Computed values

Q: What does harmonic transition-state theory on rev-vdW-DF2 give for CH3CH(CH3)OH* dissociation to CH3CH(CH3)O* + H* on PF3/Rh(111) with 3.0 PF3 species/nm² (1.01 nm² cell) (remark: this method missed its lab check on clean surfaces' barriers; may be too fast, as any rise to the separated fragments isn't counted)?
A: The log10(k_f/s⁻¹) at 200 °C is 5.6, the log10(k_f/s⁻¹) at 300 °C is 6.9 and the log10(k_f/s⁻¹) at 400 °C is 7.8.

Task: estimate the harmonic transition-state theory on optB88-vdW//rev-vdW-DF2 result for the reaction Ta(HN(CH3)2)(N(CH3)2)2(NH)* → Ta(N(CH3)2)2(NH)* + HN(CH3)2* on N-terminated ε-TaN(10-11) (remark: the same calculation in rev-vdW-DF2 missed its lab check on barriers).
Answer: log10(k_f/s⁻¹) at 200 °C 11.0, log10(k_f/s⁻¹) at 300 °C 11.6, log10(k_f/s⁻¹) at 400 °C 12.1 and log10 of the backward rate constant in site⁻¹ s⁻¹ at 300 °C and unit coverages 0.3